Calculated properties

With HSE06, we obtain for the (Ga_Al–Li_Al) defect complex in aluminium nitride (charge -1, spin 1/2, about Cs symmetry, nucleus: N with 4 Al at 1.89 to 1.91 Å, 2.88 Å from the atom with the most spin, mean of 2 alike) a principal component of A(¹⁴N) with the smallest absolute value of 1.42 MHz, a ¹⁴N A-tensor eigenvalue of intermediate magnitude of 1.46 MHz, a largest-magnitude principal value of the ¹⁴N hyperfine tensor of 8.76 MHz and a core spin-polarisation contribution to the ¹⁴N Fermi contact term of -2.26 MHz. With r2SCAN+rVV10, we obtain for the reaction H2O(g) → O(surface) + H2(g) on O-covered Ir(100) at a coverage of 27.2 O atoms/nm², starting from the clean surface (1.18 nm² surface cell) (remark: this method missed its lab check; a rebuilt layer, which a real surface needn't reach) a mean differential reaction energy over the range from zero to this coverage of 1.11 eV. With HSE06 on r2SCAN+rVV10 geometries, we obtain for monoclinic P21/c Hf0.5Zr0.5O2 doped with 6.25% Ce on the cation sites (film constrained in plane to the (001) net of the polar phase, biaxially strained by +3%, own lowest-energy orientation, alloy modeled by one Hf15Zr15Ce2O64 SQS) (remark: not checked against measurements) a HOMO energy relative to the polar Pca2_1 film, anion-aligned of 0.02 eV and a conduction-band offset relative to the polar Pca21 film (anion-aligned) of 0.27 eV. With r2SCAN+rVV10, we obtain for a C atom (in C12H33N4Zr; bonded to 3 H and C; C-C 1.51 Å) of reacted Zr(NEtMe)4 (turned into C12H33N4Zr (with H from the slab, on O)) on a-Al2O3 functionalized with OH at 7.2 groups/nm² (surface concentration Γ = 0.45 nm⁻²) (remark: one small patch, and a learned potential made the glass; the surface is metastable, as it has a lower form; other products may be lower) an interatomic distance between bonded C and H atoms of 1.09 Å and a Δz above the uppermost heavy atom of the adsorbate-free surface of 1.1 Å. Calculations on In on Si's site next to S on Si's site in diamond cubic Si in Fd-3m (charge 0, spin 1/2, about C3v symmetry, nucleus: Si with 4 Si at 2.35 to 2.37 Å, 3.76 Å from the atom with the most spin, mean of 6 alike) with r2SCAN on HSE06 geometries (remark: probably depends on the cell's size; the isotropic part lacks core polarization) yield an A_iso(²⁹Si) of -18.5 MHz and a ²⁹Si anisotropic hyperfine parameter b (with A∥ = a + 2b) of -1.02 MHz. With LAK on r2SCAN geometries, we obtain for a Ga atom (bonded to 6 O; to 5 O without the defect; 2.62 Å from the defect) at an O vacancy holding two H (charge +2; as one H on metal and a hydroxyl; the missing O was bonded to 1 In and 2 Ga; nearest metals Ga at 1.8 Å, Ga at 1.9 Å, In at 2.5 Å, Ga at 3.2 Å and Ga at 3.6 Å) in amorphous In-Ga oxide (In:Ga = 1:5) (remark: such values missed their lab check; a learned potential made the glass) a nuclear quadrupole coupling constant C_Q of ⁷¹Ga of 14.5 MHz. With r2SCAN, we obtain for the (C_O–Y_Hf) defect complex in m-hafnium(IV) oxide (lowest-energy structure taken separately for each charge) (remark: not checked against measurements) a lowest principal value of the force dipole tensor at defect charge q = +3, Fermi level at the top of the valence band (positive when it dilates the crystal) of 2.2 eV, a P_2 (principal elastic dipole components ordered P_1 ≤ P_2 ≤ P_3, positive = expansive), q = +3, E_F = E_VBM of 14.3 eV and a largest eigenvalue of the defect force-dipole tensor at charge +3, with the Fermi level at the valence band edge (positive when the defect expands the lattice) of 20.7 eV. With RPBE//rev-vdW-DF2, we obtain for the overall reaction ZrF4 (g) + 4SiCl4 (g) + 8H2 (g) → ZrSi2 (s) + 2SiF2 (g) + 16HCl (g) (remark: this method missed its lab check, putting depositions too far uphill) a reaction energy (electronic) of 13.80 eV, a Gibbs free energy change at 200 °C for gaseous reactants and products each at 1 bar of 9.72 eV, a Gibbs free energy change at 300 °C for gaseous reactants and products each at 1 bar of 8.88 eV and a Gibbs free energy change at 400 °C for gaseous reactants and products each at 1 bar of 8.05 eV.